| crystal | system | theory | remark | isotropic ⁶⁹Ga hyperfine coupling a [MHz] | axial ⁶⁹Ga hyperfine coupling b (A∥ = a + 2b) [MHz] |
|---|---|---|---|---|---|
| wurtzite gallium(III) nitride | vacancy–In complex (V_N–In_Ga), charge +2, spin 1/2, about Cs symmetry, nucleus: Ga with 4 N at 1.92 to 1.95 Å, 3.22 Å from the atom with the most spin | PBEsol on HSE06 geometries | rough, as it's sensitive to the k-mesh; the isotropic part lacks core polarization | 22.2 | 1.10 |